Computed values

Compound, Method, Remark, Doping limit in cm⁻³ (log10)
"crystal of SnO with sodium doping of 10^18.5 per cm³, thermally annealed at 250 °C following 300 °C growth at anion share 1 under hydrogen at 10^−2 bar", our DFT code (r2SCAN), "hydrogen from H2 or its compound with the anion, whichever gives it the lower chemical potential; in holes, at the solubility limit", 19.42
Zn-doped (10^19.3 cm⁻³) InAs alloyed with 47% GaAs and grown at 500 °C with an anion share of 1, VASP (PBEsol with hybrid band edges), "in holes, at the solubility limit", 19.02
"beryllium-doped BAs with a dopant concentration of 10^19.67 cm⁻³, grown at 725 °C and anion share 0.6", VASP (PBEsol), "in holes, at the solubility limit", 19.50
"crystal of GaAs with beryllium doping of 10^17 per cm³, thermally annealed at 550 °C following 950 °C growth at anion share 0.4 under hydrogen at 10^−1 bar", VASP (PBEsol with hybrid band edges), "in holes, at the solubility limit", 20.06
"beryllium-doped GaSb with a dopant concentration of 10^20.53 cm⁻³, grown at 700 °C and anion share 0.5", our DFT code (r2SCAN), "in holes, at the solubility limit", 20.39
"solid solution of 20 mol% MoSe2 in WSe2, Nb-doped at a level of 10^20.65 cm⁻³, grown under hydrogen (10^−4 bar, 1100 °C, anion share 0.75) and thermally annealed at 550 °C", HSE06 defect energies in mass action, "in holes, at the solubility limit", 21.01
"MoS2, doped with 10^20.2 cm⁻³ Ta, grown at 1100 °C with anion share 0", VASP (PBEsol with hybrid band edges), "in holes, at the solubility limit", 20.59
As-doped (10^17.4 cm⁻³) ZnTe alloyed with 1% CdTe and grown at 950 °C with an anion share of 0.5, our DFT code (r2SCAN), "in holes, at the solubility limit", 20.16